Calculated properties

Compound & System & Functional & Remark & Decimal logarithm of the permeability P (mol m⁻¹ s⁻¹ Pa⁻¹) of that simulation cell in the dilute-gas limit at 200 °C & Decimal logarithm of the permeability P (mol m⁻¹ s⁻¹ Pa⁻¹) of that simulation cell in the dilute-gas limit at 400 °C & Decimal logarithm of the permeability P (mol m⁻¹ s⁻¹ Pa⁻¹) of that simulation cell in the dilute-gas limit at 900 °C \\
\hline
TiSi$_2$O$_6$ in non-crystalline form & one NH3 molecule, at one cell's bottleneck, in a ring of 3 Ti, 3 Si and 6 O atoms, centred 1.84 Å from the nearest atom of the undisturbed glass, closest contact H to O 2.00 Å & transition-state theory on r2SCAN+rVV10 & not checked against measurements; a learned potential made the glass; uncertain by an order of magnitude or more; a real film may be far more permeable & -20.5 & -19.1 & -17.5 \\